Within HSE06 hybrid DFT, RbAu2PSe4 (I222) ((001)-plane biaxial strain: +1.5%) is found to have a computed E_g of 2.21 eV. NiPt4Al5 (P3m1) was studied in r2SCAN meta-GGA, where its computed E_g equals 0.00 eV. La3YIn4 (P4/mmm) (+4.5% strain along [100], no Poisson relaxation) was studied in OFR2, where its computed E_g equals 0.00 eV. Within HSE06+D3(BJ), InSb3S3Te3 (Pm) (in the BiSb3S3Te3 lattice) is found to have a computed E_g of 0.58 eV. Within HSE06 hybrid DFT, MgCd4Zn2Te7 (Imm2) (-2% uniaxial strain along [100]) is found to have a computed E_g of 1.77 eV. Tl2Al2Se3S (Pm) was studied in TPSSh, where its computed E_g equals 2.53 eV. Zr6PdBi2 (P-62m) was studied in HSE06 hybrid DFT, where its computed E_g equals 0.00 eV. NbTi2O6 (P4_2/mnm) was studied in HSE06 hybrid DFT, where its computed E_g equals 0.00 eV. Within HSE06 hybrid DFT, In4Ga2P3As3 (P-4m2) is found to have a computed E_g of 1.08 eV. Within GLLB-SC, CH3Cl3Sn (Pnma) (sheared by +3.6% between the [001] and [010] axes) is found to have a computed E_g of 6.22 eV. LaZn2GeC (Cmcm) was studied in r2SCAN meta-GGA, where its computed E_g equals 0.00 eV. Within r2SCAN meta-GGA, an atomically thin sheet of AgF is found to have a computed E_g of 0.31 eV. C4H8N2O4 (C2/m) (sheared by +3.6% between the [100] and [010] axes) was studied in DD-RSH-CAM, where its computed E_g equals 7.12 eV. Within DFT (PBEsol), Mg2CdH6 (Fm-3m) is found to have a computed E_g of 0.00 eV. CaAg2S4 (I4_1/a) was studied in r²SCANh, where its computed E_g equals 0.48 eV. Cs2AgAuS2 (P-6m2) was studied in DFT (PBEsol), where its computed E_g equals 0.00 eV.